DFT results

AlVO₃ (space group P2₁/m)
functional: HISS
remark: not the ground state; doubtful
m_h* (harmonic average over directions): 2.792 m_0